Calculated properties

## Sc6Bi2SbS3 [C2/m], +0.8% axial strain in the [010] direction
r2SCAN+D3(BJ)-ATM+SOC results
density of states within about 0.4 eV of the Fermi level: 0.483 states/eV per atom
energy relative to the unstrained cell: 0.482 meV/atom
uniaxial stress, positive in tension: 0.859 GPa

## V3PtS3Se5 [P3m1], keeping the Sn3PtS3Se5 lattice
vdW-DF2 results
density of states within about 0.4 eV of the Fermi level: 0.882 states/eV per atom
spin polarisation near the Fermi level: 74.78 %
largest spin moment on one atom: 1.579 μB

## FeSn4 [I4/mmm]
optPBE-vdW results
density of states within about 0.4 eV of the Fermi level: 0.701 states/eV per atom

## In3Al2As2NP2 [Cm]
optB86b-vdW results
density of states within about 0.4 eV of the Fermi level: 0.033 states/eV per atom

## NbVN2 [Pmm2], 3 + 3 superlattice
HSEsol results
density of states within about 0.4 eV of the Fermi level: 0.090 states/eV per atom

## Ta2W2S7Se [P3m1]
rev-vdW-DF2 results
density of states within about 0.4 eV of the Fermi level: 0.442 states/eV per atom

## CsCl-type VFe
OFR2 results
density of states within about 0.4 eV of the Fermi level: 1.123 states/eV per atom
spin polarisation near the Fermi level: 53.82 %
largest spin moment on one atom: 1.258 μB
experiment: ordered moment 0.9 μB (for Fe, ordered alloy, sublattice average, slight atomic disorder, neutron diffraction)

## YPbGe [Pm]
hybrid DFT (HSE06) results
remark: doubtful
density of states within about 0.4 eV of the Fermi level: 0.374 states/eV per atom

## STe2 [Fmmm]
vdW-DF3-opt2 results
remark: doubtful
density of states within about 0.4 eV of the Fermi level: 0.503 states/eV per atom

## Ge3P4 [Fd-3m]
LDA (VWN) results
density of states within about 0.4 eV of the Fermi level: 0.498 states/eV per atom

## AlB5P5As [Pm]
DFT (PBEsol) results
density of states within about 0.4 eV of the Fermi level: 0.094 states/eV per atom

## Ba2SrSi6 [R-3]
WC results
density of states within about 0.4 eV of the Fermi level: 0.291 states/eV per atom